{"formula": "β-TaNO", "sg": "P2_1/c", "case": "(010) facet, 7.5 Å film", "xc": "AM05", "remark": "doubtful: it includes the strain energy of another functional's geometry", "surface energy [J/m²]": 3.16}
{"formula": "hexagonal Mo3InSe3", "sg": "P6_3/m", "case": "(0001) facet, 6.7 Å film", "xc": "LDA", "surface energy [J/m²]": 1.16}
{"formula": "delafossite PdCoO2", "sg": "R-3m", "case": "(11-20) surface, 5.6 Å film", "xc": "PBEsol", "surface energy [J/m²]": 1.78}
{"formula": "LaIr2Si2", "sg": "I4/mmm", "case": "(100) surface, 4.1 Å film", "xc": "PET-OMat-S (machine-learned potential)", "surface energy [J/m²]": 1.65}
{"formula": "Cd5SSe4", "sg": "Imm2", "case": "(100) surface, 6.5 Å film", "xc": "PBE", "surface energy [J/m²]": 0.31}
{"formula": "LiCuS", "sg": "P63/mmc", "case": "(11-20) surface, 3.9 Å film", "xc": "PBE", "surface energy [J/m²]": 0.38}
{"formula": "CaF2-type NiSi2", "case": "(111) facet, 12.4 Å film", "xc": "PBE", "remark": "doubtful: it includes the strain energy of another functional's geometry", "surface energy [J/m²]": 0.98}
{"formula": "orthorhombic MgSiN2", "sg": "Pna21", "case": "(100) surface, 13.3 Å film", "xc": "r2SCAN", "remark": "doubtful: it includes the strain energy of another functional's geometry", "surface energy [J/m²]": 2.08}
{"formula": "tetragonal CoAl3", "sg": "P4/mmm", "case": "(110) facet, 3.9 Å film", "xc": "PBE", "surface energy [J/m²]": 1.62}
{"formula": "C14 ZrAl2", "sg": "P6_3/mmc", "case": "(10-10) facet, 13.7 Å film", "xc": "PET-OMAD-S (machine-learned potential)", "surface energy [J/m²]": 1.75}
{"formula": "chalcopyrite MgSiP2", "sg": "I-42d", "case": "(110) surface, 12.2 Å film", "xc": "MACE-MPA-0 (machine-learned potential)", "surface energy [J/m²]": 0.87}
{"formula": "phenacite-type Ge3N4", "case": "(0001) facet, 6.2 Å film", "xc": "MACE-MPA-0 (machine-learned potential)", "surface energy [J/m²]": 1.68}
{"formula": "rhombohedral Pb4SnSe3Te2", "sg": "R3m", "case": "(11-20) facet, 8.9 Å film", "xc": "MACE-MPA-0 (machine-learned potential)", "surface energy [J/m²]": 0.18}
{"formula": "hcp Tc", "sg": "P63/mmc", "case": "(10-10) surface, 9.4 Å film", "xc": "r2SCAN", "remark": "doubtful: it includes the strain energy of another functional's geometry", "surface energy [J/m²]": 2.66}
{"formula": "rhombohedral InAlN2", "sg": "R3m", "case": "(11-20) facet, 8.3 Å film", "xc": "MACE-MPA-0 (machine-learned potential)", "surface energy [J/m²]": 1.33}
{"formula": "WGe2", "sg": "I4/mmm", "case": "(110) surface, 7.0 Å film", "xc": "RPBE", "remark": "doubtful: it includes the strain energy of another functional's geometry", "surface energy [J/m²]": 1.49}
{"formula": "tetragonal TiSb2", "sg": "I4/mcm", "case": "(101) facet, 6.5 Å film", "xc": "r2SCAN", "remark": "doubtful: it includes the strain energy of another functional's geometry", "surface energy [J/m²]": 0.92}
{"formula": "orthorhombic SnSiO4", "sg": "P2_12_12", "case": "(010) facet, 4.9 Å film", "xc": "SevenNet-0 (machine-learned potential)", "surface energy [J/m²]": 0.47}
{"formula": "vacancy-ordered double perovskite Cs2SnCl6", "sg": "Fm-3m", "case": "(111) surface, 6.0 Å film", "xc": "PBE+D3", "surface energy [J/m²]": 0.17}
{"formula": "trigonal GaAlP2", "sg": "P3m1", "case": "(11-20) facet, 3.8 Å film", "xc": "TPSS", "remark": "doubtful: it includes the strain energy of another functional's geometry", "surface energy [J/m²]": 0.63}
{"formula": "trigonal In2AlP3", "sg": "P3m1", "case": "(11-20) facet, 8.2 Å film", "xc": "PBEsol+D3", "remark": "doubtful: it includes the strain energy of another functional's geometry", "surface energy [J/m²]": 0.88}
{"formula": "rocksalt CsCl", "sg": "Fm-3m", "case": "(001) facet, 13.8 Å film", "xc": "vdW-DF-C09", "surface energy [J/m²]": 0.23}
{"formula": "iridarsenite (IrAs2)", "sg": "P2_1/c", "case": "(010) facet, 9.1 Å film", "xc": "MACE-MPA-0+D3(BJ) (machine-learned potential)", "surface energy [J/m²]": 1.78}
{"formula": "tetragonal YNi2Si2", "sg": "I4/mmm", "case": "(100) facet, 7.9 Å film", "xc": "PBEsol", "surface energy [J/m²]": 2.02}